With rev-vdW-DF2//r²SCAN+rVV10, we obtain for the removal of one surface atom as SiCl2(g) on (2×1)-reconstructed Si(100) carrying one H on every dimer atom and 1.7 adsorbed HCl/nm² (surface area of 1.18 nm² per cell) (remark: not checked against measurements; a rebuilt layer, which a real surface needn't reach; an upper bound) an E_rem, lowest value among the sites found, any ligands sourced from the surface of 4.58 eV. Calculations on the removal of one surface atom as AlCl3(g) on AlN(0001) with 75% of the surface Al atoms terminated by NH₂ and 25% by NH₃, after replacement of 6.0 NH₂/nm² with Cl (surface area of 1.00 nm² per cell) with r²SCAN+rVV10 (remark: not checked against measurements; a rebuilt layer, which a real surface needn't reach; an upper bound; the polar slab has an unscreened field) yield an E_rem, lowest value among the sites found, any ligands sourced from the surface of 5.28 eV. With HSE06//r²SCAN+rVV10, we obtain for the removal of one surface atom as GeH2(g) on Si0.5Ge0.5(100)-(2×1), with one H on each dimer atom, after adsorbing 2.4 HCl per nm² (1.23 nm² cell) (remark: not checked against measurements; a rebuilt layer, which a real surface needn't reach; an upper bound; one random arrangement of the alloy) an E_rem, lowest value among the sites found, any ligands sourced from the surface of 2.63 eV. With RPBE//r²SCAN+rVV10, we obtain for the removal of one surface atom as H2O(g) on restructured amorphous SiO₂ surface bearing free OH groups following uptake of 5.5 HCl per nm² (surface area of 1.45 nm² per cell) (remark: not checked against measurements; a rebuilt layer, which a real surface needn't reach; an upper bound; one patch of a glass that a learned potential made) an E_rem, lowest value among the sites found, any ligands sourced from the surface of 0.27 eV. With RPBE//r²SCAN+rVV10, we obtain for the removal of one surface atom as AlI3(g) on Al(111) + 4.8 I/nm² (adsorbed on the bare surface) (surface area of 0.83 nm² per cell) (remark: not checked against measurements; an upper bound) an E_rem, lowest value among the sites found, any ligands sourced from the surface of 0.56 eV. Calculations on the removal of one surface atom as GeF2(g) on clean p(2×2)-reconstructed Ge(100) surface with asymmetric (buckled) dimers after uptake of 3.1 HF/nm² (surface area of 1.28 nm² per cell) with r²SCAN+rVV10 (remark: not checked against measurements; an upper bound) yield an E_rem, lowest value among the sites found, any ligands sourced from the surface of 3.48 eV. With rev-vdW-DF2//r²SCAN+rVV10, we obtain for the removal of one surface atom as TiCl3(g) on initially clean TiN(100) after adsorption of 16.8 Cl atoms per nm² (surface area of 0.71 nm² per cell) (remark: not checked against measurements; a rebuilt layer, which a real surface needn't reach; an upper bound; the slab may be too thin) an E_rem, lowest value among the sites found, any ligands sourced from the surface of 1.95 eV. With RPBE//r²SCAN+rVV10, we obtain for the removal of one surface atom as CuBr(g) on initially bare Cu(111), after adsorbing 6.1 Br per nm² (0.66 nm² cell) (remark: not checked against measurements; an upper bound) an E_rem, lowest value among the sites found, any ligands sourced from the surface of 2.71 eV. With r²SCAN+rVV10, we obtain for the removal of one surface atom as HfF4(g) on HfO₂ (amorphous, initially bare) after HF adsorption to a surface coverage of 7.5 per square nanometer (surface area of 1.20 nm² per cell) (remark: not checked against measurements; a rebuilt layer, which a real surface needn't reach; an upper bound; one patch of a glass that a learned potential made) an E_rem, lowest value among the sites found, any ligands sourced from the surface of 3.99 eV. With r²SCAN+rVV10, we obtain for the removal of one surface atom as ZnF2(g) on initially bare wurtzite-structure ZnO(101̄0) in which each of 3.0 O per nm² has been replaced by 2 F (surface area of 1.34 nm² per cell) (remark: not checked against measurements; an upper bound) an E_rem, lowest value among the sites found, any ligands sourced from the surface of 4.30 eV. Calculations on the removal of one surface atom as YCl3(g) on initially bare bixbyite Y₂O₃(111) surface at an adsorbed HCl coverage of 9.3 nm⁻² (surface area of 1.94 nm² per cell) with HSE06//r²SCAN+rVV10 (remark: not checked against measurements; a rebuilt layer, which a real surface needn't reach; an upper bound) yield an E_rem, lowest value among the sites found, any ligands sourced from the surface of 2.11 eV. Calculations on the removal of one surface atom as H2O(g) on OH-bearing a-Al₂O₃ + 3.6 HCl(ads)/nm² in a rearranged geometry (surface area of 1.11 nm² per cell) with rev-vdW-DF2//r²SCAN+rVV10 (remark: not checked against measurements; a rebuilt layer, which a real surface needn't reach; an upper bound; one patch of a glass that a learned potential made) yield an E_rem, lowest value among the sites found, any ligands sourced from the surface of 1.11 eV. Calculations on the removal of one surface atom as InF3(g) on initially clean amorphous InGaZnO₄ with 3.4 O atoms per nm² each replaced by 2 F (surface area of 1.16 nm² per cell) with rev-vdW-DF2//r²SCAN+rVV10 (remark: not checked against measurements; a rebuilt layer, which a real surface needn't reach; an upper bound; one patch of a glass that a learned potential made) yield an E_rem, lowest value among the sites found, any ligands sourced from the surface of 5.99 eV. Calculations on the removal of one surface atom as RuF3(g) on Ru(0001)-(2×2)-O (0.25 ML, hcp sites) after adsorption of 23.8 F/nm² (surface area of 1.01 nm² per cell) with rev-vdW-DF2//r²SCAN+rVV10 (remark: not checked against measurements; a rebuilt layer, which a real surface needn't reach; an upper bound) yield an E_rem, lowest value among the sites found, any ligands sourced from the surface of 3.72 eV. With r²SCAN+rVV10, we obtain for the removal of one surface atom as H2O(g) on HF-adsorbed fluorinated m-ZrO₂(1̄11) (rearranged, with surface F, 3.0 HF/nm²) (surface area of 1.33 nm² per cell) (remark: not checked against measurements; a rebuilt layer, which a real surface needn't reach; an upper bound) an E_rem, lowest value among the sites found, any ligands sourced from the surface of 1.53 eV.